Ru2Pt3 (space group R-3m) ((0001) plane strained biaxially by +2.4%, remaining dimensions unchanged) was studied in r²SCAN, where its DOS near EF (about ±0.2 eV) equals 1.112 states/eV per atom, its strain energy per atom equals 35.41 meV/atom and its direction-averaged in-plane stress σip (positive for tension) equals 14.91 GPa.
Within AM05, BaAlAu2Ga (space group I-4m2) is found to have a DOS near EF (about ±0.2 eV) of 0.573 states/eV per atom.
Within WC, Sc2ZrGa (space group Pmmm) is found to have a DOS near EF (about ±0.2 eV) of 1.266 states/eV per atom and an average vF of 2.213 10⁵ m/s.
Within GGA-PBEsol, Hf2ZrInC (space group P4/mmm) is found to have a DOS near EF (about ±0.2 eV) of 0.495 states/eV per atom, a Voigt–Reuss–Hill shear modulus of 82.59 GPa, an E_VRH of 209.5 GPa, an elastic constant C11 of 299.4 GPa, an elastic constant C12 of 81.23 GPa and an elastic constant C13 of 79.48 GPa.
Within mBEEF, ScZnGaAl (space group Pmmm) is found to have a DOS near EF (about ±0.2 eV) of 0.293 states/eV per atom and an average vF of 8.020 10⁵ m/s.
Within GGA-PBEsol, phi-AgIn2 (space group I4/mcm) (ε_biax = -2% in the (001) plane) is found to have a DOS near EF (about ±0.2 eV) of 0.370 states/eV per atom and a direction-averaged in-plane stress σip (positive for tension) of -2.401 GPa.
Hf2Ge (space group I4/mcm) was studied in rev-vdW-DF2, where its DOS near EF (about ±0.2 eV) equals 0.390 states/eV per atom.
Within rVV10, VPt2Se4Te2 (space group C2/m) is found to have a DOS near EF (about ±0.2 eV) of 0.571 states/eV per atom, a spin polarization ratio near the Fermi energy of 62.77 % and a highest spin magnetic moment among all atomic sites of 1.555 Bohr magnetons.
Within LAK, ZrMo2N (space group P4/nmm) (at the lattice parameters of ZrNb2N) is found to have a DOS near EF (about ±0.2 eV) of 0.540 states/eV per atom.
Within PBEsol+SOC, Ti3Ga (space group P63/mmc) (at the lattice parameters of Ti3Sn) is found to have a DOS near EF (about ±0.2 eV) of 1.036 states/eV per atom.
Li3Ga (space group Fm-3m) (ε_biax = -2.4% in the (110) plane) was studied in WC, where its DOS near EF (about ±0.2 eV) equals 0.388 states/eV per atom and its average vF equals 8.151 10⁵ m/s.
Ba2SrIn (space group P4/mmm) was studied in HSE, where its DOS near EF (about ±0.2 eV) equals 0.612 states/eV per atom, its average vF equals 3.728 10⁵ m/s, its Voigt–Reuss–Hill shear modulus equals 9.85 GPa, its E_VRH equals 23.86 GPa, its elastic constant C11 equals 29.20 GPa and its elastic constant C12 equals 5.34 GPa.
ScZnGaGe (space group Pmmm) was studied in WC+SOC, where its DOS near EF (about ±0.2 eV) equals 0.411 states/eV per atom and its average vF equals 6.406 10⁵ m/s.
Ti2Zn2C (space group R-3m) was studied in BLYP, where its DOS near EF (about ±0.2 eV) equals 0.420 states/eV per atom.
Within HSE, Au3P2 (space group P-4m2) is found to have a DOS near EF (about ±0.2 eV) of 0.328 states/eV per atom.
Within GGA-PBEsol, TiNbNi2Zn2 (space group P-3m1) (-1% axial strain in the [1-100] direction) is found to have a DOS near EF (about ±0.2 eV) of 0.428 states/eV per atom, a strain energy per atom of 1.058 meV/atom and a σ (uniaxial, tension positive) of -2.534 GPa.
Within HISS, MgSr2Al7 (space group P-4m2) (at the lattice parameters of MgLa2Al7) (remark: doubtful) is found to have a DOS near EF (about ±0.2 eV) of 0.201 states/eV per atom.
LaAgGa2Al (space group I-4m2) was studied in BEEF-vdW, where its DOS near EF (about ±0.2 eV) equals 0.272 states/eV per atom.
Within HSE, CaMg2Pt3 (space group P4/mmm) (at the lattice parameters of CaMg2Au3) is found to have a DOS near EF (about ±0.2 eV) of 0.303 states/eV per atom.
Within HSE12s+SOC, Sr2Ni2Ru2Si3Ge (space group C2) (ε_biax = -1.5% in the (001) plane) is found to have a DOS near EF (about ±0.2 eV) of 0.241 states/eV per atom, a strain energy per atom of 5.025 meV/atom and a direction-averaged in-plane stress σip (positive for tension) of -3.223 GPa.
Within r²SCAN-L, Zr2Ni2GeSi (space group P4mm) is found to have a DOS near EF (about ±0.2 eV) of 0.539 states/eV per atom.
Within HSE, MgZr2Si (space group P4/mmm) (at the lattice parameters of MgZr2Ga) is found to have a DOS near EF (about ±0.2 eV) of 0.694 states/eV per atom and an average vF of 4.215 10⁵ m/s.
Within GGA-PBEsol, BaSrAg4Ge2Si2 (space group Amm2) (ε_biax = +1.5% in the (001) plane) is found to have a DOS near EF (about ±0.2 eV) of 0.347 states/eV per atom, a strain energy per atom of 3.249 meV/atom and a direction-averaged in-plane stress σip (positive for tension) of 1.603 GPa.
Within HSE, YScAu2Ge2 (space group P3m1) ((0001) plane strained biaxially by +1.6%, remaining dimensions unchanged) (remark: doubtful: the average over energy may be far from the value at the Fermi level itself, and can even change the other way) is found to have a DOS near EF (about ±0.2 eV) of 0.176 states/eV per atom.